{"formula": "hexagonal ordered Mg0.5Zn0.5O", "sg": "No. 187", "case": "uniaxially strained by +1.6% along [1-100]", "xc": "rigid-ion Morse (force field)", "atomic volume [Å3/atom]": 11}
{"formula": "monoclinic ordered Zn0.5Hg0.5O", "sg": "No. 15", "xc": "PBEsol", "atomic volume [Å3/atom]": 13}
{"formula": "Sr6S5Se", "sg": "C2/m", "case": "+2.25% biaxial strain in the (001) plane", "xc": "r2SCAN", "atomic volume [Å3/atom]": 29}
{"formula": "cubic intermetallic MgTiIrTl", "sg": "No. 216", "xc": "SCAN+rVV10", "atomic volume [Å3/atom]": 16}